Calculated properties

| Compound | Space group | System | Theory | Remark | Isotropic HFCC of magnesium-25 [MHz] | Anisotropic ²⁵Mg hyperfine coupling constant b (A∥ = a + 2b) [MHz] |
|---|---|---|---|---|---|---|
| cubic magnesium monoxide | #225 | N_{O}-Li_{Mg} complex, charge +3, spin 1/2, about Cs symmetry, nucleus: Mg with 6 O at 2.03 to 2.42 Å, 3.23 Å from the atom with the most spin, mean of 2 alike | r2SCAN on HSE06 geometries | the isotropic part lacks core polarization | -0.28 | -0.17 |